DFT results

At the PBEsol level, AgAlGeS4 [I-4] shows a theoretical direct band gap of 2.256 eV.